* MnCoPtNi, (110) film, about 8 Å thick (on the ordered crystal's own axes), with Fe for the outermost Mn: DFT (PBEsol) mean NN distance 2.450 Å, vertical height h between the lowest and highest atoms 6.395 Å, nearest-neighbour separation between a substitutional atom and the host film 2.387 Å
* GeSi3C4 (Cm), (010) surface, 4.3 Å film: DFT (PBE) mean NN distance 1.717 Å, film thickness (nucleus to nucleus) 5.036 Å, minimum interatomic distance 1.309 Å
* ZnSn3O4 (Amm2), sheet, layer count 2: PBE+D3(BJ) mean NN distance 2.112 Å, vertical height h between the lowest and highest atoms 7.176 Å, mean interlayer distance 4.730 Å
* Ga3SbS4 (I4/mmm), (100) slab, 10.8 Å slab: DFT (PBEsol) mean NN distance 2.541 Å, film thickness (nucleus to nucleus) 8.066 Å, minimum interatomic distance 2.512 Å
* CrTiN2 (P4/mmm), (110) slab, 4.2 Å slab: DFT (PBE) mean NN distance 2.046 Å, film thickness (nucleus to nucleus) 2.171 Å, minimum interatomic distance 2.000 Å
* α-germanium(II) selenide (Pnma), sheet, layer count 2: rev-vdW-DF2 mean NN distance 2.553 Å, vertical height h between the lowest and highest atoms 8.125 Å, mean interlayer distance 5.549 Å
* In2NiCo (P4/mmm), (110) slab, 6.6 Å slab: DFT (PBEsol) mean NN distance 2.621 Å, film thickness (nucleus to nucleus) 4.718 Å, minimum interatomic distance 2.553 Å
* Al2GaInN4 (I-4), (100) slab, 9.1 Å slab: DFT (PBEsol) mean NN distance 1.870 Å, film thickness (nucleus to nucleus) 8.296 Å, minimum interatomic distance 1.465 Å
* InBPAs (P3m1), (11-20) surface, 7.4 Å film: DFT (PBEsol) mean NN distance 2.107 Å, film thickness (nucleus to nucleus) 6.402 Å, minimum interatomic distance 1.885 Å
* SnPb3O4, sheet: DFT (PBEsol) mean NN distance 2.253 Å, vertical height h between the lowest and highest atoms 2.456 Å, unit cell dimension a 5.538 Å, avg. distance from Pb to its 4 NNs 2.320 Å, avg. distance from Sn to its 4 NNs 2.213 Å
* magnesium germanium diphosphide (MgGeP2) (I-42d), (110) slab, 8.2 Å slab: DFT (PBE) mean NN distance 2.357 Å, film thickness (nucleus to nucleus) 6.907 Å, minimum interatomic distance 2.216 Å
* rhenium (Re) (P6_3/mmc), (10-10) slab, 9.6 Å slab: DFT (PBE) mean NN distance 2.679 Å, film thickness (nucleus to nucleus) 8.533 Å, minimum interatomic distance 2.655 Å